Computed values

## MoAlN2 (P3m1, no. 156)
DFT-PBEsol results
average volume per atom: 11.0 Å3/atom

## antifluorite Li2S (Fm-3m), at 1.5 GPa
PBE+D3(BJ) results
computed minimum direct band gap: 4.539 eV

## AlAs (F-43m), on the lattice of AlP
GW (G0W0 from PBE) results
computed minimum direct band gap: 3.707 eV
expt.: unstrained AlAs (F-43m): smallest direct gap = 3.13 eV (Gamma-Gamma)

## BGaP2 (P-4m2, no. 115)
DFT-PBEsol results
remark: without LO-TO splitting
maximum zone-center phonon frequency (no LO-TO splitting): 676 cm⁻¹

## NaCl-type CaS, under uniaxial strain of +1.2% in the [001] direction
GLLB-SC results
harmonic mean of the directional hole effective masses: 0.601 m_e

## GeC (R-3m, no. 166), uniaxial ε_[0001] = +2.4%, ε⊥ = 0
DFT-PBEsol results
computed minimum direct band gap: 1.771 eV

## ZrTaC2 (P-6m2), on the lattice of ZrWC2
DFT-r2SCAN results
phonon-limited basal-plane resistivity at 300 K: 72.05 uOhm cm
phonon-induced electrical resistivity in the c direction at 300 K: 46.97 uOhm cm
electron-phonon coupling constant λ: 1.498
300 K electron mean free path: 1.983 nm

## GaAl2NP2 (P3m1, no. 156)
DFT-PBEsol results
lowest Γ-point phonon frequency excluding acoustic modes (imaginary reported as negative): 79.82 cm⁻¹

## Ge3Si (P-4m2, no. 115)
DFT-PBEsol results
arithmetic mean of the Voigt and Reuss shear moduli: 53.31 GPa
Young's modulus (Voigt–Reuss–Hill average): 129.2 GPa
second-order elastic constant C11: 153.8 GPa
second-order elastic constant C12: 22.46 GPa
second-order elastic constant C13: 48.48 GPa

## TiPt2 (Cmmm, no. 65), constrained to the TiAl2 lattice
DFT-PBEsol results
net magnetization: 0.14 μ_B/atom

## 3C-SiC, under uniaxial strain of -2.4% in the [110] direction
HSE06@PBE results
computed band gap: 2.02 eV
expt.: unstrained SiC (3C, F-43m): band gap = 2.36 eV (approximate)

## B1 NaF
DFT-PBEsol results
lattice constant a: 4.628 Å
crystal density: 2.814 g cm⁻³
mean nearest-neighbour distance: 2.314 Å
average bond length from Na to its 6 closest atoms: 2.314 Å
expt.: a = 4.634 Å (villiaumite, rock salt, 298 K, X-ray diffraction), density = 2.79 g/cm³ (villiaumite, cubic)

## TaMo2 (I4/mmm, no. 139)
DFT-PBEsol results
DOS within ~0.2 eV of EF: 0.418 states/eV per atom
avg. Fermi velocity vF: 8.165 10⁵ m/s
arithmetic mean of the Voigt and Reuss shear moduli: 116.1 GPa
Young's modulus (Voigt–Reuss–Hill average): 303.1 GPa
second-order elastic constant C11: 457.0 GPa
second-order elastic constant C12: 162.7 GPa

## VWCS (R3m, no. 160)
DFT-PBEsol results
lowest Γ-point phonon frequency excluding acoustic modes (imaginary reported as negative): 169.1 cm⁻¹

## GeS (R3m, no. 160)
DFT-PBEsol results
crystal density: 4.527 g cm⁻³
mean nearest-neighbour distance: 2.560 Å
lattice constant a: 3.757 Å
lattice constant c: 9.422 Å
mean distance d_avg of the 6 nearest atoms from the S site: 2.684 Å
expt.: GeS (amorphous): density = 3.31 g/cm³ (red-brown form, specific gravity)

## CsK2Bi (Fm-3m)
DFT-r2SCAN results
average volume per atom: 42.5 Å3/atom